Computed values

Calculations on NbTaCa2N4 [P2/m, No. 10] with r²SCAN yield a nearest neighbours (Ta–N) of 2.16 Å, a nearest neighbours (Nb–N) of 2.19 Å and a nearest neighbours (Ca–N) of 2.41 Å.